Calculated properties

compound, symmetry, theory, energy of formation [eV per atom]
F6 K1 Ti2, "P4/nmm, no. 129", r²SCAN+U, -3.45